## rhombohedral Cd5HgSSe5 (space group R3), neutral H interstitial, 24-atom cell
DFT (r2SCAN) results
greatest distance moved by any host atom: 0.586 Å

## monoclinic TaNbWMo3 (space group P21/m), (100) surface plane, 13.5 Å film
HSEsol results
remark: doubtful
electronic DOS in a window of about ±0.2 eV centered on the Fermi energy: 0.504 states/eV per atom

## rhombohedral Ti2Co3Ni (space group R-3m), Mo-on-Ti substitution, 1 in 8
DFT (r2SCAN) results
lattice parameter a: 4.660 Å
c-axis length: 11.91 Å
average bond length at the dopant site (16 nearest neighbors): 2.795 Å
per-atom volume change ΔV/V0: 4.112 %

## ScInZnSe3 (space group Cmcm), (110) surface, 7.5 Å film
HISS results
calculated band gap Eg: 2.94 eV

## tetragonal TiCo4Ni4 (space group I4/mmm)
SevenNet-0 (machine-learned potential) results
volume per atom: 11.0 Å3/atom

## β-CoGa, Ni-on-Ga substitution, 1 in 16
DFT (PBEsol) results
electronic DOS in a window of about ±0.4 eV centered on the Fermi energy: 0.661 states/eV per atom

## VIr2 (space group I41/amd), (001) surface, 11.5 Å film
DFT (LDA) results
work function: 5.37 eV

## rhombohedral MgCr3VS8 (space group R3m), Pb-on-Cr substitution, 1 in 6
DFT (r2SCAN) results
remark: doubtful: the moment doesn't fit the electron count, so bands are partly filled on this k-mesh
total spin moment per cell: 15.78 μB
maximum site-projected spin moment: 3.004 μB

## orthorhombic CePdIn4 (space group Cmcm)
DFT (r2SCAN) results
electronic DOS in a window of about ±0.4 eV centered on the Fermi energy: 0.548 states/eV per atom
maximum site-projected spin moment: 1.055 μB

## monoclinic MoReS3Te (space group Pm)
optB88-vdW results
electronic DOS in a window of about ±0.4 eV centered on the Fermi energy: 0.472 states/eV per atom

## OsO2Cl2, neutral Cl on the Os site in a sheet, 20-atom cell
DFT (PBEsol) results
remark: doubtful
electronic DOS in a window of about ±0.4 eV centered on the Fermi energy: 0.503 states/eV per atom

## trigonal In5GaP3Sb3 (space group P3m1), Bi-on-Sb substitution (site 1 of 3), 1 in 9
DFT (r2SCAN) results
calculated ε(lowest unoccupied) − ε(highest occupied): 0.000 eV

## TiNb10 (space group C2/m), Ta substituting for Nb (site 1 of 5), 1 in 30
BEEF-vdW results
remark: doubtful: it includes the strain energy of another functional's geometry
substitution energy: 0.02 eV

## orthorhombic La5In3O (space group Fmmm), Fe-on-In substitution (9-fold site), 1 in 12
DFT (r2SCAN) results
electronic DOS in a window of about ±0.4 eV centered on the Fermi energy: 0.836 states/eV per atom

## tetragonal BaPd4BiP2 (space group P4/mmm), As-on-Bi substitution, 1 in 4
DFT (PBEsol) results
electronic DOS in a window of about ±0.4 eV centered on the Fermi energy: 0.605 states/eV per atom

## tetragonal Fe14AlSi (space group P4/mmm), Ni-on-Fe substitution (site 3 of 5), 1 in 28
r2SCAN+rVV10 results
electronic DOS in a window of about ±0.4 eV centered on the Fermi energy: 0.608 states/eV per atom
spin polarization near EF: -44.23 %
total spin moment per cell: 70 μB
maximum site-projected spin moment: 2.817 μB

## trigonal LuAgSn (space group P31m), Ga-on-Sn substitution (next to 3 Ag and 6 Lu), 1 in 9
DFT (r2SCAN) results
lattice parameter a: 7.269 Å
c-axis length: 4.377 Å
average bond length at the dopant site (9 nearest neighbors): 2.880 Å
per-atom volume change ΔV/V0: -1.172 %

## monoclinic Mg4Pt2Ga3 (space group C2/m)
MACE-MPA-0 (machine-learned potential) results
remark: without LO-TO splitting
maximum zone-center phonon frequency (no LO-TO splitting): 289 1/cm

## hexagonal Sc10As3Se3 (space group P-62m)
DFT (r2SCAN) results
electronic DOS in a window of about ±0.4 eV centered on the Fermi energy: 0.671 states/eV per atom

## EuCrO4 (space group I41/amd), (100) surface, 10.9 Å film
DFT (r2SCAN) results
work function: 4.79 eV

## tetragonal MnAu2Ag (space group I-4m2), (100) surface plane, 4.0 Å film
DFT (LDA) results
E_surf: 1.78 J/m²

## K2MoO2S2 (space group C2/c), (001) surface, 4.1 Å film
HSEsol+SOC results
conduction band minimum below the vacuum level: 2.73 eV

## Sr4Cu4SbAs3 (space group I4mm)
DFT (PBEsol) results
electronic DOS in a window of about ±0.4 eV centered on the Fermi energy: 0.150 states/eV per atom
mixing energy relative to SrCuAs and SrCuSb in the P4/nmm structure: 8.151 meV/atom

## AlICl6 (space group P21), Br substituting for I, 1 in 6
HSE06+D3(BJ) results
calculated width of the largest electronic gap close to EF: 2.770 eV
calculated ε(lowest unoccupied) − ε(highest occupied): 2.770 eV

## monoclinic AuAsTe (space group C2/m), (100) surface plane, 17.7 Å film
r2SCAN+rVV10 results
remark: doubtful
electronic DOS in a window of about ±0.2 eV centered on the Fermi energy: 0.327 states/eV per atom

## tetragonal AgCu7 (space group P4/mmm), (110) surface plane, 3.7 Å film
DFT (LDA) results
remark: doubtful: it includes the strain energy of another functional's geometry
E_surf: 2.12 J/m²

## LaNiO3 (space group C2/c), (010) surface, 8.2 Å film
DFT (PBEsol) results
electronic DOS in a window of about ±0.2 eV centered on the Fermi energy: 0.454 states/eV per atom
spin polarization near EF: 15.16 %
maximum site-projected spin moment: 0.545 μB

## monoclinic HfSnPtSe6 (space group Cm)
MACE-MPA-0+D3(BJ) (machine-learned potential) results
minimum optical phonon frequency ω_min at the Γ point (imaginary modes negative): 44.42 1/cm

## tetragonal ZrTi3PdAu (space group I4/mmm)
PET-OMat-S (machine-learned potential) results
remark: doubtful: it relaxed to a cell whose proportions differ from the given one's by over 8%
enthalpy of formation: -0.39 eV per atom

## triclinic MoAl4 (space group P1), Si-on-Al substitution (site 2 of 7), 1 in 24
DFT (r2SCAN) results
substitution energy: 0.09 eV

## monoclinic Zn4SbPN6 (space group Cm)
DFT (PBEsol) results
volume per atom: 11.6 Å3/atom

## orthorhombic ZrTiN (space group Pmmn)
DFT (r2SCAN) results
electronic DOS in a window of about ±0.4 eV centered on the Fermi energy: 0.664 states/eV per atom